Computed values

## WCo2Ni (P4/mmm)
HSE06 results
remark: doubtful: the average over energy may be far from the value at the Fermi level itself, and can even change the other way
density of electronic states g(E) within roughly 0.2 eV on either side of the Fermi level: 0.270 states/eV per atom

## ZrPt2S2Te4 (P3m1), +0.75% biaxial strain in the (0001) plane
optB88-vdW results
density of electronic states g(E) within roughly 0.2 eV on either side of the Fermi level: 0.459 states/eV per atom
strain-induced change in total energy: 1.119 meV/atom
mean biaxial stress (tension positive): 0.847 GPa

## Mo3S4Se2 (Cm)
HSE06 results
density of electronic states g(E) within roughly 0.2 eV on either side of the Fermi level: 0.260 states/eV per atom

## titanium ruthenium carbide (TiRuC) (Pmn2_1)
HSE12+SOC results
density of electronic states g(E) within roughly 0.2 eV on either side of the Fermi level: 0.108 states/eV per atom

## Rh3NiGa2 (P2/m), on the lattice of Rh3PtGa2
r²SCAN results
density of electronic states g(E) within roughly 0.2 eV on either side of the Fermi level: 0.680 states/eV per atom
spin polarization near EF: -23.21 %
largest atomic spin magnetic moment: 0.880 μB

## intermetallic Ti4Mo3Cu (Pmmm)
BEEF-vdW results
density of electronic states g(E) within roughly 0.2 eV on either side of the Fermi level: 1.122 states/eV per atom

## intermetallic ScZrCdZn (P4mm)
PBEsol results
density of electronic states g(E) within roughly 0.2 eV on either side of the Fermi level: 0.844 states/eV per atom
average vF: 2.193 10⁵ m/s
intraband plasma frequency ωp (isotropic average): 2.934 eV
ωp (basal plane): 2.745 eV
intraband plasma frequency ωp (E ∥ c): 3.279 eV
ρ0λ averaged over transport directions: 19.23 10⁻¹⁶ Ω m²

## scandium hafnium aluminum nitride (Sc2HfAlN) (P4/mmm)
r²SCAN results
density of electronic states g(E) within roughly 0.2 eV on either side of the Fermi level: 0.489 states/eV per atom
intraband plasma frequency ωp (isotropic average): 4.008 eV
ωp (basal plane): 3.935 eV
intraband plasma frequency ωp (E ∥ c): 4.149 eV
ρ0λ averaged over transport directions: 14.23 10⁻¹⁶ Ω m²
ρλ perpendicular to the c-axis: 14.67 10⁻¹⁶ Ω m²

## Al3BP3Sb (P3m1)
LDA results
density of electronic states g(E) within roughly 0.2 eV on either side of the Fermi level: 0.151 states/eV per atom

## intermetallic CdGa3 (P4/mmm), lattice parameters set to MgGa3 values
PBEsol results
density of electronic states g(E) within roughly 0.2 eV on either side of the Fermi level: 0.339 states/eV per atom
average vF: 14.02 10⁵ m/s

## intermetallic Au2AgZn (Pm)
BEEF-vdW results
density of electronic states g(E) within roughly 0.2 eV on either side of the Fermi level: 0.291 states/eV per atom

## zirconium molybdenum carbide (Zr2Mo2C3) (R-3m)
HSE06 results
density of electronic states g(E) within roughly 0.2 eV on either side of the Fermi level: 0.307 states/eV per atom

## intermetallic Zr5Mo (C2/m), +1.2% (001) biaxial strain
r²SCAN results
density of electronic states g(E) within roughly 0.2 eV on either side of the Fermi level: 1.245 states/eV per atom
strain-induced change in total energy: 3.365 meV/atom
mean biaxial stress (tension positive): 1.964 GPa

## intermetallic SrAuZn (Imma)
revTPSS results
density of electronic states g(E) within roughly 0.2 eV on either side of the Fermi level: 0.603 states/eV per atom

## Ga2Al2AsSb3 (P3m1)
PBEsol results
density of electronic states g(E) within roughly 0.2 eV on either side of the Fermi level: 0.036 states/eV per atom
shear modulus (VRH average): 29.98 GPa
Hill-averaged Young's modulus: 76.15 GPa
single-crystal elastic constant C11: 97.37 GPa
single-crystal elastic constant C12: 37.19 GPa
single-crystal elastic constant C13: 27.11 GPa

## RhPtNi2Ge2 (P4mm)
HSE12s results
density of electronic states g(E) within roughly 0.2 eV on either side of the Fermi level: 0.316 states/eV per atom

## vanadium molybdenum nitride (VMo2N3) (R32)
LDA results
density of electronic states g(E) within roughly 0.2 eV on either side of the Fermi level: 0.489 states/eV per atom

## intermetallic FeNi3Al4 (P4/mmm)
PBEsol results
density of electronic states g(E) within roughly 0.2 eV on either side of the Fermi level: 0.591 states/eV per atom

## intermetallic Au3Ag2 (Immm)
r²SCAN results
density of electronic states g(E) within roughly 0.2 eV on either side of the Fermi level: 0.252 states/eV per atom

## intermetallic WPd3 (I4/mmm), -1% axial strain in the [110] direction
TM results
density of electronic states g(E) within roughly 0.2 eV on either side of the Fermi level: 0.640 states/eV per atom
average vF: 3.944 10⁵ m/s
strain-induced change in total energy: 1.543 meV/atom
stress along the uniaxial loading direction (positive for tension): -3.362 GPa

## B2NAs (R3m), on the lattice of B2NP
MS0 results
density of electronic states g(E) within roughly 0.2 eV on either side of the Fermi level: 0.046 states/eV per atom

## Ni2AuCd (P4/mmm)
OFR2 results
remark: doubtful: the average over energy may be far from the value at the Fermi level itself, and can even change the other way
density of electronic states g(E) within roughly 0.2 eV on either side of the Fermi level: 0.950 states/eV per atom

## intermetallic Au6Pd (P4/mmm)
r²SCAN results
density of electronic states g(E) within roughly 0.2 eV on either side of the Fermi level: 0.276 states/eV per atom

## tin silicide (Sn3Si7) (Imm2)
LDA results
density of electronic states g(E) within roughly 0.2 eV on either side of the Fermi level: 0.106 states/eV per atom